First-principles data

At the binary-encounter-Bethe (BEB) theory on G0W0 levels//ωB97X-D3(BJ) level, gaseous Zr(SH) (name: (sulfanyl)zirconium) (remark: not checked against measurements; a ground state's spin is unsure) shows an electron-impact ionization rate coefficient (Maxwellian electrons, kT = 2 eV) of 2.3e-15 m³/s, an electron-impact ionization rate coefficient (Maxwellian electrons, kT = 3 eV) of 1e-14 m³/s, an electron-impact ionization rate coefficient (Maxwellian electrons, kT = 5 eV) of 4e-14 m³/s and an electron-impact ionization rate coefficient (Maxwellian electrons, kT = 10 eV) of 1.3e-13 m³/s.

According to rev-vdW-DF2, Mo(CH2CHCH2)Cp(CO)2 adsorbed on Mo(111) (remark: this method missed its lab check on binding energies; some starts fell apart, so it may be short-lived) has a harmonic free energy of adsorption at 10 Pa (200 °C) of -3.42 eV, a harmonic free energy of adsorption at 10 Pa (300 °C) of -3.07 eV and a harmonic free energy of adsorption at 10 Pa (400 °C) of -2.73 eV.

At the r²SCAN level, La-substituted polar orthorhombic Hf0.5Zr0.5O2 with La on 12.5% of cation sites and 3.12% of the O sites vacant to compensate it ((001) film at 0% biaxial strain, one quasi-random Hf14Zr14La4O62 cell, uniform polarization reversal with oxygen crossing the cation planes, through Pbcm) (remark: the same calculation in r2SCAN+rVV10 missed its lab check; includes an atom's hop to another site; real films switch at far lower fields) shows an intrinsic coercive field from the path's steepest slope (forward) of 18.4 MV/cm and an intrinsic coercive field from the path's steepest slope (backward) of 32.1 MV/cm.

At the optB86b-vdW on r2SCAN geometries level, Re in an interstitial position in tetragonal dimolybdenum nitride (space group I4_1/amd) (remark: not checked against measurements; the host's order may not be its lowest; the perfect host can distort, which makes this less sure; a lower, disordered structure isn't counted) shows a solution energy (against bulk Re) of 6.68 eV.

At the HSE level, C on O's site in monoclinic ZrO2 (space group P21/c) (on the O site with 4 Zr neighbours at a mean 2.21 Å, net spin 0 μB at charge 0 and 1 μB at charge -1, in a metastable form at charge 0) (remark: one charge is never the lowest (negative U); a lower electronic state was found; such energies were too low in their lab check) shows a vertical photoionization energy (electron release from charge -1) of 4.43 eV.

According to PBEsol on HSE06 geometries, Ga on Si's site next to Ge on Si's site in alpha-quartz SiO2 (space group P3221) (charge +1, spin 1, about C1 symmetry, nucleus: Ga with 4 O at 1.73 to 1.95 Å, part of the defect, 1.95 Å from the atom with the most spin) (remark: not a gapped ground state in this method; the isotropic part lacks core polarization) has an isotropic ⁶⁹Ga hyperfine coupling a of -64.4 MHz and an axial ⁶⁹Ga hyperfine coupling b (A∥ = a + 2b) of 1.23 MHz.

At the rev-vdW-DF2 level, the band of the Si-N stretch of NH bonded to C and Si (mixed with the rock of SiH2 bonded to N and O; one mode per cell) at the reacting site before the step O-SiH2(NHtBu)* + H2O → O-SiH2(OH)* + tBuNH2 (earlier: SiH2(NHtBu)2 binds at O-H and loses NHtBu as tBuNH2) on a-InGaZnO4 terminated by OH at an areal density of 6.9 nm⁻² (1.2 nm² cell) (remark: one small patch, and a learned potential made the glass) shows a mean length of the stretching bonds of 1.758 Å.

At the HSE06 + transition-state theory with r2SCAN prefactors level, Cl interstitial in 1:3:6 (In:Ga:Zn) amorphous In-Ga-Zn oxide (mean over sites) (remark: a learned potential made the glass; not checked against measurements; a lower hop is often missed; one hop doesn't show how mobile it is) shows a log10 of the lowest-barrier hop's rate per second (charge -1, Cl moves to another place, at 100 °C) of -5.4, a log10 of the lowest-barrier hop's rate per second (charge -1, Cl moves to another place, at 250 °C) of -0.2 and a log10 of the lowest-barrier hop's rate per second (charge -1, Cl moves to another place, at 400 °C) of 2.7.